Simulation summary

Task: estimate the r²SCAN result for Li2HgSiSe4 [I-42m] (face: (0 0 1)) (remark: with most of the surface rearranged).
Answer: weighted surface energy of the Wulff shape 0.36 J m⁻², fractional area of the dominant set of symmetry-equivalent faces on the Wulff polyhedron 55 %, flatness of the minimum-surface-energy crystal shape 1.07, elongation ratio of the Wulff shape 1, ECS sphericity 0.94 and E_form (5 nm NP) -0.770 eV atom⁻¹

Q: What does r²SCAN give for Y4SbS2 [Cmcm, orthorhombic]?
A: The elongation ratio of the Wulff shape is 1.04, the flatness of the minimum-surface-energy crystal shape is 1.058, the fractional area of the dominant set of symmetry-equivalent faces on the Wulff polyhedron is 52 %, the weighted surface energy of the Wulff shape is 0.88 J m⁻², the E_form (5 nm NP) is -1.527 eV atom⁻¹ and the ECS sphericity is 0.89.

Q: What does r²SCAN give for the (100) surface of NaCeMo2O8 [I-4]?
A: The surface energy γ is 0.86 J m⁻².

Q: What does r²SCAN give for Y3AgS [Pnma]?
A: The modulus of rigidity is 34 GPa and the modulus of elasticity is 87 GPa.

Q: What does r²SCAN give for Tb6CoBi2 [P-62m]?
A: The volume is 28.0 Å³/atom.

Q: What does r2SCAN+rVV10 give for the (10-1) surface of CuMgO2 [C2/m]?
A: The surface energy γ is 0.90 J m⁻².

Q: What does an optimally tuned hybrid give for Li2BeSiO4 (lithium beryllium silicate) [Pc, monoclinic]?
A: The calculated electronic band gap is 10.06 eV.

Q: What does r²SCAN give for LaPd2GaSi [P4/nmm]?
A: The formation energy from the elements is -0.93 eV atom⁻¹.